| formula | space group | system | method | remark | CBM depth below vacuum [eV] |
|---|---|---|---|---|---|
| monoclinic Sn₄PtS₃Se₇ | Cm | sheet, layer count 1 | rev-vdW-DF2 | doubtful | 5.30 |
| BeZnS2 | Cm | (11-20) surface, 3.6 Å film | MS1 | - | 2.43 |
| Pb5CdS6 | C2/m | (010) surface, 18.5 Å film | HISS | - | 3.63 |
| monoclinic ScIrO₄(0 0 1) | P2₁/c | thickness t = 10.5 Å | HSE | doubtful | 5.93 |
| Na3LiWO5 | P-1 | (100) surface, 10.4 Å film | r²SCAN | - | 0.55 |
| monoclinic Ti₂Sn₃S₄Se₆ | Cm | sheet, thickness of 2 layers | vdW-DF-cx | - | 5.64 |
| monoclinic MnGeCl₄ | C2/m | sheet, layer count 1 | rVV10 | - | 4.56 |
| Cd3Zn2S2Te3 | Imm2 | (100) surface, 6.4 Å film | DFT-LDA | - | 4.28 |
| KSr2RuO5 | Immm | (010) surface, 6.1 Å film | r²SCAN | not the ground state | 3.40 |
| orthorhombic CuAsSe₂(1 0 0) | Pna2₁ | thickness t = 7.6 Å | r²SCAN | - | 4.61 |
| rhombohedral RbNaHg₂Br₆(112̄0) | R3̄ | thickness t = 14.2 Å | HSE | doubtful: the cells may differ in a second way, such as a distortion that only some of them made, so their differences needn't come from the stated change | 3.99 |
| CdInPSe | - | (11-20) film, with a thickness of about 8 Å, orientation given in the ordered crystal's own axes | HSE | - | 3.82 |